Computed values

Formula & Space group & Case & Functional & Remark & Result \\
\hline
wurtzite ZnO & P63mc & N on O's site next to N on O's site, charge +2, C1 symmetry & PBEsol at r2SCAN's lattice & the structure may be metastable in r2SCAN; the structure changed as it relaxed & d(N–N) at the defect 1.126 Å \\
hydroxylated β-Ga$_2$O$_3$(010) (terminal OH: 5.8 nm⁻², bridging OH: 5.8 nm⁻²) after 2.9 OH → Cl substitutions per nm² & - & lateral cell area of 1.37 nm² & r2SCAN+rVV10 & - & ⟨q$_{Bader}$⟩ before modification, surface Ga sites taking up 1 added Cl 2.00 e; q_Ga from Bader analysis, averaged over surface Ga with 1 bonded added Cl, after modification 1.93 e; mean d(Ga–O) of intact back bonds, pre-modification, surface Ga receiving 1 added Cl 1.939 Å; average backbond length to O after the modification for surface Ga bound to 1 of the added Cl (intact backbonds only) 1.933 Å \\
substrate-free brookite-type TiO$_2$ film ((100) orientation, 6 cation layers) & - & NH$_3$ adsorbed on both surfaces at 1 per 28 Å² each, indexed to lattice parameters 9.2, 5.4 and 5.1 Å & LDA on r2SCAN+rVV10 geometries & not checked against measurements & surface energy per unit area (mean of both faces, relative to the crystal and free NH3 at 0 K) 0.2 J/m²; binding energy per adsorbed NH$_3$ relative to the pristine film (negative for favorable binding) -1.741 eV \\
HfF$_4$(100) slab & - & reaction Hf(OCH3)2* + 2 F* → Hf vacancy + HfF2(OCH3)2(g) at a top Hf atom (originally bonded to 6 F), lateral cell area of 1.52 nm² & rev-vdW-DF2//r2SCAN+rVV10 & not checked against measurements; a state may be metastable & ΔE$_{des}$ of the etch product 3.29 eV \\
amorphous InGaZnO$_4$ cooled from the melt at 270 K/ps & - & In atom (bonded to 5 O at 2.06 to 2.35 Å), no defects, quench #4 & HSE06 on r2SCAN geometries & such values missed their lab check, which had only other elements; a learned potential made the glass & indium-115 quadrupolar coupling C_Q 254 MHz \\
cubic scandium trialuminide & Pm$\bar{3}$m, No. 221 & freestanding 1.89-nm-thick (111)-oriented thin film, slab of 8 atomic layers, ordered N adlayer (3.5 atoms/nm²) on the top surface & RPBE on rescaled r2SCAN geometries & not checked against measurements & E$_{ads}$ per N atom (vs. ½ N$_2$, negative = exothermic, ZPE excluded) -0.95 eV \\
bond-breaking step that turns adsorbed CH$_3$N(C)CHCH into adsorbed CH$_3$N(C)CHC plus hydrogen adatom on Al/Co-terminated CoAl(110) & - & - & harmonic transition-state theory on optB88-vdW//rev-vdW-DF2 & the same calculation in rev-vdW-DF2 missed its lab check on barriers; the program warned about an electronic state & log₁₀ of the forward rate constant k$_f$ (s⁻¹) at 200 °C 11.4; log₁₀ of the forward rate constant k$_f$ (s⁻¹) at 300 °C 11.7; log₁₀ of the forward rate constant k$_f$ (s⁻¹) at 400 °C 12.0; log₁₀(k_−1/s⁻¹), reverse step, per site with θ = 1 for each reacting adsorbate, T = 300 °C 7.5 \\
amorphous mixed oxide of indium, gallium and zinc in the atomic proportions 1:2:1 & - & O atom (bonded to 1 In and 2 Ga at 1.83 to 2.06 Å), no defects, quench #1 & HSE06 on r2SCAN geometries & such values missed their lab check; a learned potential made the glass & oxygen-17 quadrupolar coupling C_Q 5.95 MHz \\
polar Pca2₁ HfO$_2$ containing Cd on 6.25% of cation sites together with compensating O-site vacancies on 3.12% of O sites & - & fully relaxed Hf$_{30}$Cd$_2$O$_{62}$ supercell, one special quasi-random structure & r2SCAN+rVV10 & - & direction-averaged clamped-strain static permittivity 20.5; clamped static relative permittivity along a (long axis) 18.7; static dielectric constant along b at fixed strain 21.3; static k value along the polar c axis at fixed strain 21.4 \\
a single Cu adatom at a B step (with a triangular microfacet), with Ru in every second site of its edge, of Cu(111) & - & - & r2SCAN+rVV10 & the added element's arrangement is assumed & adsorption energy difference between the foot of the step and the terrace (step minus terrace, negative if the step is favored) -0.863 eV \\
Ni_Pt defect 2.3 Å below the Pt(111) surface & - & - & RPBE on rescaled rev-vdW-DF2 geometries & the same calculation in rev-vdW-DF2 missed its lab check on pure metals; magnetic, but relaxed without spin & substitution energy relative to bulk Pt and ferromagnetic bulk Ni -0.28 eV \\
gallium arsenide & - & vacancy-carbon pair (VAs–CAs), charge +2, atom: As with 4 Ga at 2.39 to 2.50 Å, 4.0 Å from the defect & HSE06 ΔSCF on r2SCAN geometries & such values missed their lab check; one k-point can split like atoms by about 0.3 eV & As 3d core-level binding energy shift from the defect-free crystal 0.60 eV \\
amorphous gallium-zinc oxide (1:5 Ga:Zn) & - & O atom (neighbours Ga at 1.87 Å (which has 4 O), Zn at 2.00 Å (4 O), Zn at 2.06 Å (3 O), Zn at 2.08 Å (4 O)), no defects, quench #1 & r2SCAN ΔSCF & not checked against measurements; a learned potential made the glass & ΔBE(O 1s) relative to the O mean in the defect-free film 0.28 eV \\
gas-phase reaction SnCl4(PH3) → SnCl4 + PH3 & - & - & r2SCAN-D4//PBE0-D3(BJ) & not checked against measurements & BDE at 298 K 13.6 kJ/mol \\
clean (110) surface of molybdenum & - & MoOCl4 adsorbed on a full inhibitor layer of trimethoxy(propyl)silane (bound by Si(nPr)(OMe)3 → SiC5H13O2* + CH2O* + ½ H2; 2.0 per nm²), less one molecule per cell,, lateral cell area: 1.54 nm² & transition-state theory on optB88-vdW//r2SCAN+rVV10 & not checked against measurements; its electronic state is in doubt; with estimated vibrations & Arrhenius parameter E$_a$ of molecular desorption at 400 °C 6.07 eV; base-10 logarithm of the rate constant for desorption of the intact molecule in s⁻¹ at 250 °C -41.0; base-10 logarithm of the rate constant for desorption of the intact molecule in s⁻¹ at 400 °C -27.9; base-10 logarithm of the rate constant for desorption of the intact molecule in s⁻¹ at 550 °C -19.6 \\
amorphous In-Ga-Zn oxide (In:Ga:Zn = 1:1:4) & - & O atom (bonded to 1 In, 1 Ga and 3 Zn; to 1 In, 1 Ga and 2 Zn without the defect; 3.31 Å from the defect) at interstitial H (charge +1; as a hydroxyl; nearest metals Zn at 2.3 Å, Zn at 2.4 Å, Zn at 2.4 Å, In at 2.5 Å and Zn at 2.6 Å) & HSE06 on r2SCAN geometries & such values missed their lab check; a learned potential made the glass; includes a lasting rearrangement of the glass & oxygen-17 quadrupolar coupling C_Q -2.27 MHz \\
bare Ru(0001) & - & bis(ethylcyclopentadienyl)ruthenium adsorbed on a full inhibitor layer of 1,3-dimethylimidazol-2-ylidene (bound by IMe → C5H7N2* + ½ H2; 3.8 per nm²), 1.57 nm² cell & transition-state theory on r2SCAN+rVV10 & not checked against measurements; with estimated vibrations & Arrhenius parameter E$_a$ of molecular desorption at 250 °C 0.63 eV; log10(A$_{des}$ / s⁻¹) for molecular desorption at 250 °C 18.2; base-10 logarithm of the rate constant for desorption of the intact molecule in s⁻¹ at 150 °C 10.7; base-10 logarithm of the rate constant for desorption of the intact molecule in s⁻¹ at 250 °C 12.2 \\
[Ni(CH$_3$S)(H$_2$O)$_5$]+ in aqueous media & - & octahedral, triplet, ligand bound by 1 thiol S; ligand, in any protonation state: methanethiolate & ωB97M-V/SMD//B3LYP-D4 with no outer waters & - & E$_{HOMO}$ -7.902 eV; E$_{LUMO}$ (possibly a diffuse state) 0.495 eV; continuum solvation free energy ΔG$_{solv}$ -323.3 kJ/mol; dipole moment in the center-of-mass frame 8.56 D \\
CHF$_3$_ads on rhodium (111) & - & - & rev-vdW-DF2 & this method missed its lab check & ΔE$_{ads}$ (negative for stable adsorption) -0.18 eV; energy of formation from HF(g), CH$_4$(g) and H$_2$(g) 1.85 eV \\
tetragonal GeSi$_3$ & P$\bar{4}$m2, No. 115 & lithium at the silicon position (LiSi), ordered alloy, Wyckoff 2g, site coordination 2 Si + 2 Ge, d$_{avg}$ = 2.38 Å & r2SCAN with HSE06 band edges & a charge may not be stable; such peaks were too low in GaN; this method missed its lab check on levels & emission peak energy for radiative hole capture in charge state -1 0.52 eV \\
amorphous mixed oxide of indium, gallium and zinc in the atomic proportions 5:1:3 & - & O atom (bonded to 2 In and 1 Ga; 3.15 Å from the defect) at an O vacancy holding two H (charge +2; as one H on metal and a hydroxyl; the missing O was bonded to 3 In and 1 Zn; nearest metals In at 2.1 Å, In at 2.1 Å, In at 2.6 Å, Zn at 2.7 Å and In at 3.6 Å) & HSE06 on r2SCAN geometries & such values missed their lab check; a learned potential made the glass; includes a lasting rearrangement of the glass & oxygen-17 quadrupolar coupling C_Q 5.34 MHz \\
aqueous cleavage of the Si-O bond of Si(CH3)-O at a corner of the cage Si4O6, whose other corners bear H (a cluster model of a low-k organosilicate) by water & - & microsolvated by 3 additional waters, in pure water, direct adduct-free channel & LC-ωPBE-D3(BJ)/SMD//B3LYP-D4 & this method missed its lab check & Gibbs free energy barrier at 25 °C (largest rise from the reactants or any preceding minimum) 81.0 kJ/mol; common logarithm of the transition-state theory (TST) rate per bond per second in pure water at 25 °C -1.4 \\
amorphous Si$_3$N$_4$, surface groups: 4.3 NH$_2$/nm² + 4.3 NH/nm² & - & reaction [C6H4N3]* + Ru(EtCp)2 → EtCp* + [C6H4N3]Ru(EtCp) (Ru(EtCp)2 = bis(ethylcyclopentadienyl)ruthenium) at a full inhibitor layer of benzotriazole (bound by benzotriazole + NH2* → C6H4N3* + NH3; 3.4 per nm²), less one molecule per cell,, lateral cell area: 1.16 nm² & ωB97M-V//r2SCAN+rVV10 & not checked against measurements; from a constrained structure, not a true saddle; its edge-sharing tetrahedra may be unusually reactive; one patch of a glass that a learned potential made; the slab has a lower form & transition-state energy referenced to the reactants at infinite separation 4.30 eV; transition-state energy relative to the adsorbed state 5.64 eV \\
MgO & Fm-3m & Nb on Mg's site, charge +3, no free-carrier scattering, 1e20 defects/cm³ & HSE06 (partly with r2SCAN force constants) + T-matrix and Boltzmann transport & the same calculation in r2SCAN missed its lab check on dopants that give free carriers; the defect's scattering is probably a little low & κ$_L$ at 200 K 54.4 W m-1 K-1; κ$_L$ at 400 K 29.3 W m-1 K-1; κ$_L$ at 600 K 20.0 W m-1 K-1 \\
cubic cobalt monosilicide & P2$_1$3, No. 198 & freestanding 1.75-nm-thick (100)-oriented thin film, 32 atomic layers, both surfaces Co/Si-terminated and cut 1.32 Å above the next Co/Si plane, T = 300 K, transport along the higher-conductivity in-plane <100> direction & RPBE on rescaled r2SCAN geometries & not checked against measurements; functionals differ widely on its moments & ballistic conductance per unit width for a Fermi level shift of -0.2 eV 6.05 G₀/nm; ballistic conductance per unit width for a Fermi level shift of -0.1 eV 5.61 G₀/nm; ballistic conductance per unit width for a Fermi level shift of +0.1 eV 3.79 G₀/nm; ballistic conductance per unit width for a Fermi level shift of +0.2 eV 3.41 G₀/nm \\
the reaction AlCl2* → AlCl* + Cl* on Al-terminated θ-CuAl2(001) & - & - & rev-vdW-DF2 & this method puts whole depositions too far uphill & reaction energy at infinite separation of the adsorbed species 0.21 eV \\
amorphous HfO$_2$ network & - & reaction Hf-O + NH3 → Hf-NH2 + H-O of one molecule with one Hf-O bond, for cleavage of one 1.92 Å bond chosen for its low transition- and final-state energies, with attack on Hf bound to 7 O and the leaving O bridging 2 Hf at 113° & rev-vdW-DF2 on r2SCAN+rVV10 geometries & barely checked against measurements; a learned potential made the glass; other bonds change too; probably about 0.2 eV too low, to judge by coupled cluster on molecules; the search is unsure in glasses with a metal; the attacked bond doesn't fully break & reaction barrier measured from the free molecule and the empty glass 0.26 eV \\
Ga$_{0.67}$Sc$_{0.33}$N (wurtzite, bulk) & - & ordered alloy with zigzag chains of the rarer cation, stress-free & r2SCAN+rVV10 & not checked against measurements & spontaneous polarization normal to (0001) (counted from the layered hexagonal structure) 114.9 μC/cm² \\
aluminum nitride & - & iron at the aluminum position (FeAl), charge state +1, 4 unpaired electrons & DFT-HSE06 & - & shortest Fe–N interatomic distance 1.90 Å; radial force constant of the shortest Fe–N pair 5.7 eV/Å²; 2nd to 4th shortest Fe–N interatomic distance 1.91 Å; bond-stretching force constant between iron and each of its 2nd to 4th closest nitrogen atoms 9.6 eV/Å² \\
the gas-phase reaction Hf(MeCp)2Me(OMe) + HF → Hf(MeCp)2MeF + MeOH & - & - & transition-state theory on ωB97M(2)//PBE0-D3(BJ) & not checked against measurements; the reactants first form a complex; the barrier from the reactants' complex may be much higher & log10 of the pseudo-first-order rate constant in s⁻¹ at 100 Pa of co-reactant and 200 °C 3.9; log10 of the pseudo-first-order rate constant in s⁻¹ at 100 Pa of co-reactant and 300 °C 3.6; log10 of the pseudo-first-order rate constant in s⁻¹ at 100 Pa of co-reactant and 400 °C 3.3 \\
aqueous conversion of [Ni(CO3)(H2O)4] (distorted octahedral, triplet, ligand bound by 2 O) to [Ni(CO3)(H2O)5] (octahedral, triplet, ligand bound by 1 O) & - & balanced by liquid water; ligand, in any protonation state: carbonate & ωB97M-V/SMD//B3LYP-D4 with no outer waters & not checked against measurements & ΔG° at 25 °C 12.1 kJ/mol \\
free pair of neutral fluorine and rhenium atoms & - & energy: CM frame, scattering: classical, potential: repulsive part, state: lowest found & scalar-relativistic CCSD(T) & not checked against measurements & transport cross section at 100 eV 2.90 Å²; transport cross section at 300 eV 1.82 Å²; transport cross section at 1000 eV 0.979 Å²; transport cross section at 3000 eV 0.485 Å² \\